Simulation summary

ordered V3Sb0.5P0.5 [P4222, no. 93] by r2SCAN (remark: the magnetic order is undecided) -> total magnetic moment per atom 0.0 Bohr magnetons per atom
AuTaSe [P4/nmm, no. 129] by r2SCAN+rVV10 -> total magnetic moment per atom 0.0 Bohr magnetons per atom
CrRuTcO6 [R3] by r2SCAN+U -> total magnetic moment per atom 0.3 Bohr magnetons per atom
Hf2C [P42/mnm] by r2SCAN -> total magnetic moment per atom 0.0 Bohr magnetons per atom